compound, space group, case, theory, remark, result
C₄HfTa₃, "Pm-3m, no. 221", on the lattice of Ta3NbC4, DFT (PBE), -, average nearest-neighbour interatomic distance 2.240 angstrom; average Hf-site bond length (6 nearest neighbors) 2.240 angstrom
AsB₄N₃, "Imm2, no. 44", on the lattice of B4N3P, PBE+D3(BJ), -, average nearest-neighbour interatomic distance 1.506 angstrom; average As-site bond length (3 nearest neighbors) 1.745 angstrom
Ag₃As (silver arsenide), "Pmm2, no. 25", "+2% biaxial strain in the (001) plane, other dimensions held", DFT (r2SCAN), -, average nearest-neighbour interatomic distance 2.912 angstrom; d_min(As–first shell) 2.903 angstrom; largest As–ligand distance in the first coordination shell 3.048 angstrom
AlCuMn₂, "Pmmm, no. 47", +2.25% shear strain between [010] and [100], DFT (PBEsol), -, average nearest-neighbour interatomic distance 2.549 angstrom; d_min(Cu–first shell) 2.542 angstrom; largest Cu–ligand distance in the first coordination shell 2.679 angstrom
CdSeSnTe, "Pmm2, no. 25", on the lattice of PbCdSeTe, DFT (PBE), -, average nearest-neighbour interatomic distance 2.837 angstrom; average Sn-site bond length (4 nearest neighbors) 3.039 angstrom
Pb₂SeTe₃Zn₂, "Pmmm, no. 47", on the lattice of Pb2Sn2SeTe3, DFT (r2SCAN), -, average nearest-neighbour interatomic distance 3.094 angstrom; average Zn-site bond length (6 nearest neighbors) 3.185 angstrom
Sc5GaN6, C2/m, +1.5% shear strain between [001] and [010], DFT (PBE), -, average nearest-neighbour interatomic distance 2.211 angstrom; d_min(Sc–first shell) 2.211 angstrom; largest Sc–ligand distance in the first coordination shell 2.282 angstrom
zircon-type hafnium silicate, -, +1.12% shear strain between [100] and [001], DFT (PBE), -, average nearest-neighbour interatomic distance 1.720 angstrom; d_min(Si–first shell) 1.636 angstrom; largest Si–ligand distance in the first coordination shell 1.641 angstrom
CrGe₂MoTe₆, -, "2D form, +2% uniaxial strain in its plane, at right angles to a shortest lattice vector, other dimensions held", DFT (PBE), -, average nearest-neighbour interatomic distance 2.629 angstrom; separation of the outermost nuclei along the surface normal 3.444 angstrom; d_min(Cr–first shell) 2.784 angstrom; largest Cr–ligand distance in the first coordination shell 2.798 angstrom
Se₅SnTe₃W₃, "Pm, no. 6", "-4.5% uniaxial strain along [010], other dimensions held", PBE+D3(BJ), -, average nearest-neighbour interatomic distance 2.591 angstrom; d_min(W–first shell) 2.527 angstrom; largest W–ligand distance in the first coordination shell 2.767 angstrom
WMoO6, P4cc, "-1.5% biaxial strain in the (100) plane, other dimensions held", DFT (PBEsol), -, average nearest-neighbour interatomic distance 1.812 angstrom; largest W–ligand distance in the first coordination shell 1.898 angstrom
CdCrSe₂, "R3m, no. 160", "+2% uniaxial strain along [11-20], other dimensions held", DFT (PBEsol), -, average nearest-neighbour interatomic distance 2.531 angstrom; d_min(Cd–first shell) 2.627 angstrom; largest Cd–ligand distance in the first coordination shell 2.661 angstrom
PbSe (lead selenide), "Fm-3m, no. 225", on the lattice of PbS, DFT (PBEsol), -, average nearest-neighbour interatomic distance 2.947 angstrom; average Se-site bond length (6 nearest neighbors) 2.947 angstrom
Ti2SiO6, C2, "-3% uniaxial strain along [001], other dimensions held", DFT (PBEsol), -, average nearest-neighbour interatomic distance 1.712 angstrom; d_min(Ti–first shell) 1.801 angstrom; largest Ti–ligand distance in the first coordination shell 1.816 angstrom
α-sodium metavanadate, -, "+2% biaxial strain in the (001) plane, other dimensions held", DFT (PBE), -, average nearest-neighbour interatomic distance 1.841 angstrom; d_min(Na–first shell) 2.403 angstrom; largest Na–ligand distance in the first coordination shell 2.760 angstrom
Ag2Co3, R-3m, on the lattice of Ag2Cu3, DFT (PBEsol), -, average nearest-neighbour interatomic distance 2.538 angstrom; average Co-site bond length (12 nearest neighbors) 2.623 angstrom
Re₄S₅Se₃, "P3m1, no. 156", on the lattice of W4S5Se3, PBE+D3(BJ), -, average nearest-neighbour interatomic distance 2.441 angstrom; average Re-site bond length (6 nearest neighbors) 2.452 angstrom
BP (boron phosphide), "F-43m, no. 216", on the lattice of BAs, DFT (PBEsol), -, average nearest-neighbour interatomic distance 2.069 angstrom; average P-site bond length (4 nearest neighbors) 2.069 angstrom
Ba2NdSbO6, R-3, "-3.6% uniaxial strain along [0001], other dimensions held", DFT (PBEsol), "doubtful: the cells may be in different spin or electronic states, so their differences needn't come from the stated change", average nearest-neighbour interatomic distance 2.189 angstrom; d_min(Ba–first shell) 2.763 angstrom; largest Ba–ligand distance in the first coordination shell 3.296 angstrom
BiGe₂InP₄, "I-4, no. 82", on the lattice of NaBiGe2P4, DFT (PBE), -, average nearest-neighbour interatomic distance 2.474 angstrom; average In-site bond length (4 nearest neighbors) 2.724 angstrom
Au2Ge, P63/mmc, on the lattice of Au2In, DFT (PBEsol), -, average nearest-neighbour interatomic distance 2.775 angstrom; average Ge-site bond length (11 nearest neighbors) 2.949 angstrom
Bi₂Ge₂Te₅, "Cm, no. 8", "+3% biaxial strain in the (010) plane, other dimensions held", DFT (PBE), -, average nearest-neighbour interatomic distance 2.873 angstrom; d_min(Bi–first shell) 2.948 angstrom; largest Bi–ligand distance in the first coordination shell 3.574 angstrom
AlF₃ (aluminium fluoride), "R-3c, no. 167", on the lattice of CrF3, DFT (PBE), -, average nearest-neighbour interatomic distance 1.841 angstrom; average Al-site bond length (6 nearest neighbors) 1.841 angstrom
In₃N₅Y₂, "I4/mmm, no. 139", on the lattice of Y2Sc3N5, DFT (PBEsol), -, average nearest-neighbour interatomic distance 2.275 angstrom; average In-site bond length (6 nearest neighbors) 2.313 angstrom
GaInPSb, "Pmm2, no. 25", "+2% biaxial strain in the (001) plane, other dimensions held", DFT (PBE), -, average nearest-neighbour interatomic distance 2.596 angstrom; d_min(Ga–first shell) 2.524 angstrom; largest Ga–ligand distance in the first coordination shell 2.692 angstrom
GeNiPtSi, "Pmn2₁, no. 31", on the lattice of PtPdGeSi, DFT (PBE), -, average nearest-neighbour interatomic distance 2.477 angstrom; average Ni-site bond length (10 nearest neighbors) 2.727 angstrom
CsK₃Se₆, "Cm, no. 8", on the lattice of CsRb3Se6, DFT (PBEsol), -, average nearest-neighbour interatomic distance 2.810 angstrom; mean first-shell distance at the K site 3.519 angstrom
GeO₆SnZn₂, "C2/m, no. 12", "+2% uniaxial strain along [001], other dimensions held", DFT (r2SCAN), -, average nearest-neighbour interatomic distance 1.920 angstrom; d_min(Ge–first shell) 1.846 angstrom; largest Ge–ligand distance in the first coordination shell 1.990 angstrom
CO₂Sn₂, -, "2D form, +6% biaxial strain in its plane", DFT (PBEsol), -, average nearest-neighbour interatomic distance 2.057 angstrom; separation of the outermost nuclei along the surface normal 4.073 angstrom; d_min(Sn–first shell) 2.029 angstrom; largest Sn–ligand distance in the first coordination shell 2.167 angstrom
Cs₃Bi (cesium bismuthide), "Fm-3m, no. 225", on the lattice of Rb3Bi, DFT (PBEsol), -, average nearest-neighbour interatomic distance 3.860 angstrom; average Cs-site bond length (8 nearest neighbors) 3.860 angstrom
MoN₂Nb, "P-3m1, no. 164", "+2% biaxial strain in the (10-10) plane, other dimensions held", DFT (PBEsol), -, average nearest-neighbour interatomic distance 2.202 angstrom; d_min(Mo–first shell) 2.193 angstrom; largest Mo–ligand distance in the first coordination shell 2.199 angstrom
LiMgSn, "F-43m, no. 216", "+3% uniaxial strain along [111], other dimensions held", DFT (PBEsol), -, average nearest-neighbour interatomic distance 2.766 angstrom; d_min(Li–first shell) 2.766 angstrom; largest Li–ligand distance in the first coordination shell 2.801 angstrom